DFT results

formula & space group & case & experimental value & functional & result \\
\hline
LiH5TeO6 & P1 & no spin & - & r2SCAN+rVV10 & density 3.58 g/cm³; energy of cohesion 3.76 eV per atom \\
CeTcFeB$_{6}$ & Imm2 & - & - & r²SCAN & density 6.99 g/cm³; energy relative to competing phases 34 meV per atom; energy of cohesion 6.29 eV per atom; density of states at the Fermi energy 0.48 per eV per atom \\
InSiS$_{3}$ & R$\bar{3}$ & NSP calculation & - & r²SCAN & density 3.48 g/cm³; energy of cohesion 3.91 eV per atom \\
VF2 & P42/mnm & - & density = 3960 kg/m³ (tetragonal) & r²SCAN & density 3.98 g/cm³; energy of cohesion 5.19 eV per atom \\
SrAcCo$_{2}$O$_{6}$ & P4/mmm & - & - & r²SCAN & density 7.63 g/cm³; energy relative to competing phases 34 meV per atom; energy of cohesion 5.43 eV per atom; density of states at the Fermi energy 0.31 per eV per atom \\
ZrNi3 & P63/mmc & - & - & PBE & density 8.42 g/cm³; energy relative to competing phases 1 meV per atom; energy of cohesion 5.60 eV per atom; density of states at the Fermi energy 0.20 per eV per atom \\
KFeF$_{4}$ & Pm & - & - & PBE & density 3.00 g/cm³; energy relative to competing phases 54 meV per atom; energy of cohesion 4.15 eV per atom \\
CoPd$_{4}$P & Cmcm & - & - & r²SCAN & density 10.03 g/cm³; energy of cohesion 4.29 eV per atom; density of states at the Fermi energy 0.439 per eV per atom \\
LiCuFe₂Te₄ & I4̄2m & - & - & r²SCAN & density 5.34 g/cm³; energy relative to competing phases 57 meV per atom; energy of cohesion 3.27 eV per atom \\
LiMgN & P4$_{2}$/mmc & - & LiMgN (antifluorite type): density = 2.41 g/cm³ & r²SCAN & density 2.46 g/cm³; energy relative to competing phases 12 meV per atom; energy of cohesion 3.46 eV per atom \\
ordered inverse spinel Mg$_{2}$SnO$_{4}$ & P4$_{1}$22 & - & Mg2SnO4 (Fd-3m): density = 4.74 g/cm³ & r²SCAN & density 4.76 g/cm³; energy relative to competing phases -11 meV per atom; energy of cohesion 5.09 eV per atom \\
Hf$_{2}$Rh$_{2}$In & P4/mbm & - & - & r²SCAN & density 12.27 g/cm³; energy relative to competing phases 22 meV per atom; energy of cohesion 5.98 eV per atom; density of states at the Fermi energy 0.55 per eV per atom \\
SrAgP & P$\bar{6}$m2 & - & - & HSEsol & density 5.47 g/cm³; energy relative to competing phases 50 meV per atom \\
Ba$_{3}$SrCuO$_{5}$ & Imm2 & - & - & r²SCAN & density 5.93 g/cm³; energy relative to competing phases 22 meV per atom; energy of cohesion 5.04 eV per atom \\
Ca$_{2}$MnRuGe$_{2}$ & P4/nmm & - & - & r²SCAN & density 5.01 g/cm³; energy relative to competing phases 2 meV per atom; energy of cohesion 4.18 eV per atom; density of states at the Fermi energy 0.23 per eV per atom \\
Mg5N2S2 & Ima2 & - & - & r²SCAN & density 2.55 g/cm³; energy relative to competing phases 103 meV per atom; energy of cohesion 3.83 eV per atom \\
SrPa2O6 & P-3m1 & - & - & r²SCAN & density 8.50 g/cm³; energy of cohesion 7.35 eV per atom \\
CrHf(BO$_{3}$)$_{2}$ & P$\bar{1}$ & - & - & r2SCAN+U & density 5.61 g/cm³ \\
SrMnGe & P4/nmm & - & - & r²SCAN & density 4.94 g/cm³; energy relative to competing phases -67 meV per atom; energy of cohesion 3.54 eV per atom \\
CoGa3 & P42/mnm & - & - & PBE & density 7.01 g/cm³; energy of cohesion 3.48 eV per atom; density of states at the Fermi energy 0.22 per eV per atom \\
PbSc$_{2}$S$_{4}$ & Pnma & - & PbSc2S4 (orthorhombic): density = 4.711 g/cm³ (X-ray density) & r2SCAN+rVV10 & density 4.71 g/cm³; energy relative to competing phases -13 meV per atom; energy of cohesion 5.19 eV per atom \\
SrCuScSe3 & Cmcm & - & - & vdW-DF3-opt2 & density 5.39 g/cm³; energy relative to competing phases -36 meV per atom \\
K$_{2}$NiMnCl$_{6}$ & P2$_{1}$/c & - & - & r2SCAN+U & density 2.85 g/cm³; energy relative to competing phases 22 meV per atom \\
β-SbO2 & C2/c & - & SbO2 (phase not stated): density = 6.64 g/cm³ (artificial, from specific gravity) & r2SCAN+D3 & density 6.71 g/cm³; energy relative to competing phases -91 meV per atom \\